1. Ni₃Sn₄ (001) (C2/m) on top of In₆WO₁₂ (11-20) (R-3): r²SCAN+rVV10 shortest distance across 2.03 Å, interface dipole 0.574 eV
2. P6/mmm ZrB2(11-20) on I41/amd BaCu2O2(001), fit 2: r²SCAN+rVV10 shortest distance across 1.96 Å, interface dipole 1.43 eV
3. WC (10-10) (P-6m2) on top of AlGaAs₂ (001) (P-4m2) [zincblende (100)]: r²SCAN+rVV10 shortest distance across 1.97 Å, interface dipole 1.34 eV
4. Zn₃P₂ (001) (P4₂/nmc) on top of Cu₃NbS₄ (100) (P-43m): r²SCAN+rVV10 shortest distance across 2.24 Å
5. PtCoO₂ (01-12) (R-3m) on top of BaB₂Se₆ (001) (Cmce): r²SCAN+rVV10 shortest distance across 2.45 Å, interface dipole -0.449 eV
6. P63/mmc Ti3SiC2(0001) on Imma MgB7(001): r²SCAN+rVV10 shortest distance across 2.02 Å, interface dipole 0.723 eV
7. Ag (111) (Fm-3m) on top of Na₃P (10-10) (P6₃/mmc), lattice match 2: r²SCAN+rVV10 shortest distance across 2.72 Å, interface dipole 2.27 eV
8. InGaAs₂ (100) (P-4m2) [zincblende (110)] on top of SiO₂ (100) (I-42d): r²SCAN+rVV10 shortest distance across 1.86 Å
9. Co₂MnSi (110) (Fm-3m) on top of SnO (001) (P4/nmm): r²SCAN+rVV10 shortest distance across 2.41 Å, interface dipole 0.868 eV
10. AgGaTe₂ (101) (I-42d) on top of Si (100) (Fd-3m), lattice match 2: r²SCAN+rVV10 shortest distance across 2.39 Å, interface dipole -0.205 eV
11. Fm-3m VN(100) on F-43m InP(100): r²SCAN+rVV10 shortest distance across 2.25 Å, interface dipole -0.456 eV
12. Im-3m Nb(110) on P31c Si3N4(10-10), fit 2: r²SCAN+rVV10 shortest distance across 2.10 Å, interface dipole -1.43 eV
13. P63/mmc Lu(0001) on P63/mmc WS2(0001), fit 2: r²SCAN+rVV10 shortest distance across 2.59 Å, interface dipole -1.09 eV
14. ZnAl₂Se₄ (100) (I-4) on top of GaAs (100) (F-43m): r²SCAN+rVV10 shortest distance across 2.42 Å
15. Mo₂C (010) (Pbcn) on top of InGaZnO₄ (11-20) (R3m): r²SCAN+rVV10 shortest distance across 2.06 Å, interface dipole 0.446 eV
16. P-3m1 SiTe2(0001) on Fm-3m PbSe(111): r²SCAN+rVV10 shortest distance across 3.31 Å, interface dipole 0.694 eV
17. ErMg (111) (Pm-3m) on top of In₆WO₁₂ (0001) (R-3): r²SCAN+rVV10 shortest distance across 2.07 Å, interface dipole -1.02 eV
18. NbIr (101) (P4/mmm) on top of TeO₂ (101) (P4₁2₁2): r²SCAN+rVV10 shortest distance across 1.99 Å, interface dipole -0.467 eV
19. P63/mmc C(0001) on P-3m1 SnS2(0001): r²SCAN+rVV10 shortest distance across 3.41 Å, interface dipole -1.04 eV
20. Ag (100) (Fm-3m) on top of Ga₂Te₅ (121) (I4/m): r²SCAN+rVV10 shortest distance across 2.71 Å, interface dipole -0.624 eV
21. Im-3m Nb(100) on P42/mnm SnO2(110), fit 2: r²SCAN+rVV10 shortest distance across 2.06 Å, interface dipole -2.25 eV
22. AgTaF₆ (102) (P4₂/mcm) on top of SiO₂ (10-11) (P3₂21), lattice match 2: r²SCAN+rVV10 shortest distance across 1.58 Å
23. Sr (0001) (P6₃/mmc) on top of Zr₂N₂S (0001) (P6₃/mmc): r²SCAN+rVV10 shortest distance across 2.57 Å, interface dipole -1.10 eV
24. Ag (111) (Fm-3m) on top of Sn₂S₃ (101) (Pnma), lattice match 2: r²SCAN+rVV10 shortest distance across 2.67 Å, interface dipole 0.444 eV